formula; space group; method; result
intermetallic CaZrIr₄Al₃; P4/mmm; DFT-r2SCAN; volume 17.2 Å³/atom
calcite-type InBO3; R-3c; evGW0 from r2SCAN; least direct gap by evGW0 6.32 eV
C15 Rh₂Y (211); -; DFT-r2SCAN; work function 3.80 eV
Ra4TiO6; C2/m; DFT-r2SCAN; net moment 0.00 μB/atom